monoclinic NbMnSe$_{5}$ (P2$_{1}$/m) by BEEF-vdW (remark: not the ground state; doubtful: it includes the strain energy of another functional's geometry) → E$_{f}$ -0.55 eV atom⁻¹